* Ti(CH3)I3* on γ-TiAl(110) with Al termination: rev-vdW-DF2 shortest bond from adsorbate Ti to surface Al 2.75 Å, shortest bond from adsorbate Ti to surface Ti 2.77 Å, shortest bond from adsorbate C to surface Al 2.14 Å, shortest bond from adsorbate I to surface Al 2.72 Å, Ti-C bond length within the adsorbate 2.36 Å, longest C-H bond length within the adsorbate 1.11 Å